DFT results

| formula | space group | method | result |
|---|---|---|---|
| BaSrCaWO6 | P222 | r²SCAN shifted to the HSE06 gap | onset of direct absorption at 1 per μm 4.76 eV; computed onset above band gap 0.41 eV; onset of direct absorption at 10 per μm 4.97 eV; direct absorption at 589 nm 0.00 per μm; efficiency of an ideal solar cell 0.5 μm thick by direct absorption 0.0 % |
| B1 Cu2 S4 Sr1 | I-42m | r²SCAN | interband ε2 (0.5 eV) 26; interband ε2 (0.75 eV) 9.0; interband ε2 (1 eV) 2.7; interband ε2 (1.25 eV) 2.8; interband ε2 (1.5 eV) 2.2; interband ε2 (2 eV) 1.6 |
| Cu3 Ga5 Sr2 | P-4m2 | r²SCAN | permittivity at 633 nm (ε1) -10; permittivity at 633 nm (ε2) 22 |
| Pt6 Rh5 V1 | Immm | r²SCAN | mean Bader basin volume (V) 8.8 Å³; mean Bader basin volume (Rh) 13.7 Å³; mean Bader basin volume (Pt) 15.9 Å³ |